DFT results

We ran TPSS on NiPtAl2O8 (Pmmm) and found that its volume is 10 A^3/atom. We ran HSE06 on tellurium-site bismuth (next to 2 Ac, 3 Na and 1 Sb) in monoclinic AcNa2SbTe4 (P2/m) (on 1 of 16 sublattice sites) (remark: doubtful: it includes the strain energy of another functional's geometry) and found that its energy of substitution is 2.4 eV.